{"formula": "SiO2", "sg": "I41/amd", "case": "at 9 GPa", "xc": "PBEsol", "enthalpy relative to the P3121 phase [meV per atom]": -55.74}
{"formula": "Se (elemental selenium)", "sg": "C2/m, #12", "case": "at 1.5 GPa", "xc": "PBE+D3(BJ)", "enthalpy relative to the P3121 phase [meV per atom]": 80.67}